Q: What does SevenNet-l3i5 (machine-learned potential) give for a neutral W vacancy in TaWN2 (space group Imm2) (32-atom cell, from the pure elements)?
A: The E_f is -0.68 eV.